| crystal | symmetry | case | theory | remark | substitution energy [eV] |
|---|---|---|---|---|---|
| Y₆AsSe₅ | C2/m, monoclinic | substitutional Cl impurity at the Se site (site 2 of 3), on 1 of 15 sublattice sites | DFT-LDA | doubtful: it includes the strain energy of another functional's geometry | 0.9 |
| SnVO₂ | R3̄m, rhombohedral | substitutional Bi impurity at the Sn site, on 1 of 7 sublattice sites | r²SCAN | doubtful: the cells may differ in a second way, such as a distortion that only some of them made, so their differences needn't come from the stated change | 0.6 |
| Y3CuSiS7 | P63 | As substituting for S (site 2 of 3), 1 in 14 | r²SCAN | - | 2.9 |
| ferroelectric lithium metaniobate | - | substitutional Si impurity at the Li site, on 1 of 8 sublattice sites | r²SCAN | doubtful | 2.8 |
| Pt₂BaP | I4₁/amd, tetragonal | substitutional Te impurity at the P site, on 1 of 8 sublattice sites | GGA-PBEsol | - | 0.6 |
| cubic barium silicide | - | substitutional Er impurity at the Ba site, on 1 of 8 sublattice sites | GGA-PBEsol | doubtful | 0.2 |
| SnSb₂Te₄ | R3̄m, rhombohedral | substitutional Al impurity at the Sn site, on 1 of 4 sublattice sites | rVV10 | - | 0.4 |
| CdInBr₃ | Pnma, orthorhombic | substitutional Te impurity at the Br site (2-fold site), on 1 of 24 sublattice sites | GGA-PBEsol | - | 1.9 |
| KNaTa2O6 | Fm-3m | Li substituting for Na, 1 in 4 | rSCAN | doubtful: it includes the strain energy of another functional's geometry | 0.1 |
| infinite-layer CuCaO₂ | - | substitutional N impurity at the O site, on 1 of 16 sublattice sites | r2SCAN+D3(BJ) | - | 4.6 |
| monoclinic Cu2SiS3 | Cc | Sb substituting for Si, 1 in 6 | SevenNet-0 (machine-learned potential) | - | 1.3 |
| Mg2Cd3S5 | R3m | Li substituting for Mg (site 1 of 2), 1 in 8 | HSE | - | 2.6 |
| AgIn3As2S2 | P-4m2 | P substituting for As, 1 in 8 | vdW-DF-C09 | doubtful: it includes the strain energy of another functional's geometry | 0.0 |
| Zn₂Ag₂Sr₃P₄ | P3̄m1, trigonal | substitutional Se impurity at the P site (4-fold site), on 1 of 16 sublattice sites | r²SCAN | - | -0.4 |
| dipalladium silicide (Pd₂Si) | P31m, trigonal | substitutional W impurity at the Si site (site 2 of 2), on 1 of 9 sublattice sites | revTPSS | doubtful: it includes the strain energy of another functional's geometry | 3.4 |
| GaTa₂C MAX phase | - | substitutional Mo impurity at the Ta site, on 1 of 16 sublattice sites | r2SCAN+rVV10 | - | 0.9 |
| tetragonal silver indium disulfide | - | substitutional Cu impurity at the Ag site, on 1 of 8 sublattice sites | PET-OMAD-S (machine-learned potential) | - | -0.2 |
| chalcopyrite CuBS₂ | - | substitutional Ni impurity at the B site, on 1 of 10 sublattice sites | TM | doubtful: it includes the strain energy of another functional's geometry | 0.8 |
| GaAl2BAs4 | R3m | Ge substituting for Ga, 1 in 4 | PET-OMat-S (machine-learned potential) | - | 1.0 |
| Ga₂ZnIr₃Mg₃ | P6̄2m, hexagonal | substitutional Pt impurity at the Ir site, on 1 of 9 sublattice sites | PET-OMat-S (machine-learned potential) | - | -0.6 |
| Ga₂InPd₈ | Immm, orthorhombic | substitutional Au impurity at the Pd site (next to 2 Ga, 2 In and 7 Pd), on 1 of 24 sublattice sites | r²SCAN | - | 0.1 |
| Ga₅In₃P₂As₆ | Cm, monoclinic | substitutional Bi impurity at the As site (site 2 of 6), on 1 of 18 sublattice sites | BEEF-vdW | - | 1.0 |
| Al₃Pt₂ | P3̄m1, trigonal | substitutional Hf impurity at the Al site (6-fold site), on 1 of 18 sublattice sites | GGA-PBEsol | - | 0.9 |
| D0c AlPt₃ | - | substitutional Sb impurity at the Al site, on 1 of 8 sublattice sites | MACE-MPA-0 (machine-learned potential) | - | 1.9 |